First-principles data

1. Bi4Sb2Te9, neutral Bi-on-Te antisite defect (BiTe) (next to 3 Bi) in a sheet, 30-atom supercell: DFT-r2SCAN (remark: doubtful) work function Φ 5.4 eV
2. TaInS2 (11-20) surface (P-6m2), thickness t = 6.6 Å: DFT-PBE work function Φ 4.2 eV
3. FePdSi2 (001) surface (P2_1), thickness t = 18.7 Å: DFT-PBE (remark: doubtful) work function Φ 4.6 eV
4. RuCoCuAl3 (Amm2), (010) surface, 6.2 Å film: DFT-PBE work function Φ 4.8 eV
5. FeNi (11-20) surface (P-6m2), thickness t = 7.6 Å: vdW-DF-C09 work function Φ 4.0 eV
6. wilkmanite (Ni3Se4), (001) surface plane, thickness t = 10.5 Å: PW91 work function Φ 5.1 eV
7. LiBi2 (010) surface (Cmcm), thickness t = 22.9 Å: rVV10 work function Φ 4.1 eV
8. HfNb3S8 (P-3m1), 2D slab, 1 layer thick: PBE+D3(BJ) work function Φ 5.4 eV
9. ordered MoS1.5Se0.5, P replacing S (PS) (site 2 of 3) in a sheet, 16.7% P doping: revTPSS (remark: doubtful) work function Φ 5.7 eV
10. TiTaSi2 (Immm), (100) surface, 8.9 Å film: DFT-PBE work function Φ 4.0 eV
11. BiSbSeTe2, As replacing Te (AsTe) (next to 2 Bi and 1 Sb) in a sheet, 1 out of 8: DFT-PBE work function Φ 5.2 eV
12. TiGeSi (010) surface (Imm2), thickness t = 8.7 Å: vdW-DF-C09 work function Φ 4.2 eV
13. Pt3Zn, slab cut parallel to the (111) plane, ≈9-Å-thick layer: revPBE work function Φ 5.0 eV
14. Co2ZrSi2 (I4/mmm), (100) surface, 7.4 Å film: DFT (LDA) work function Φ 4.7 eV
15. BiTaSe4 (Cm), sheet, 1 layer: DFT-PBE work function Φ 5.5 eV
16. ordered Hf0.25Zr0.75 (11-20) surface (P-6m2), thickness t = 7.9 Å: DFT-PBE work function Φ 3.2 eV
17. zinc-blende BSb (110) surface, thickness t = 5.5 Å: DFT-r2SCAN work function Φ 5.3 eV
18. B20 NiSi (001) surface (P2_13), thickness t = 6.7 Å: DFT-r2SCAN work function Φ 4.7 eV [measured: NiSi (Pnma): work function 4.84 eV]
19. Ti2HfCN2 (110) surface (I4/mmm), thickness t = 6.6 Å: DFT-PBE work function Φ 3.0 eV
20. alpha-TiO (010) surface, thickness t = 4.1 Å: DFT-PBEsol work function Φ 2.8 eV [measured: TiO (phase not stated): work function 4.7 eV (photoemission spectroscopy)]
21. RuNi3 (Pmmn), (100) surface, 4.1 Å film: DFT-PBEsol work function Φ 5.3 eV
22. WNbTe4, neutral Te vacancy defect (VTe) (next to 1 Nb and 2 W) in a sheet, 36-atom supercell: DFT-PBEsol work function Φ 5.0 eV
23. FeCo2Ni4 (R-3m), (11-20) surface, 6.1 Å film: DFT-PBEsol work function Φ 4.5 eV
24. C40 TaSi2 (P6422), (0001) surface, 4.4 Å film: revPBE work function Φ 4.2 eV [measured: TaSi2 (P6222): work function 4.71 eV (298 K)]